First-principles data

When Ir5Ge3 in R-3m is calculated with DFT-r2SCAN, the modulus of rigidity (G) is 76 GPa and the Young's modulus (Y) is 206 GPa.
When a (001)-oriented CsHf<sub>2</sub>Te<sub>3</sub>Se surface in No. 11 is calculated with learned potential, on a structure that it relaxed and DFT didn't, the E<sub>ads</sub>(O) from an ML potential on its own relaxed geometry without DFT relaxation is 0.79 eV, the MLIP adsorption energy of H<sub>2</sub>O at the MLIP-relaxed geometry, without DFT relaxation is -0.75 eV and the MLIP adsorption energy of O relative to that of H<sub>2</sub>O (MLIP-relaxed structure, no DFT relaxation) is 1.54 eV.